Simulation summary

r2SCAN run on AgIr2S4 (space group P2/m) finished: formation energy = -0.3 eV/atom
r2SCAN+rVV10 run on Pd5AgSe (space group P4/mmm) finished: formation energy = -0.1 eV/atom
r2SCAN run on CsZnGa6 (space group R-3m) finished: formation energy = -0.1 eV/atom
r2SCAN+rVV10 run on Li3Br3(ClO2)2 (space group P2) finished: formation energy = -0.8 eV/atom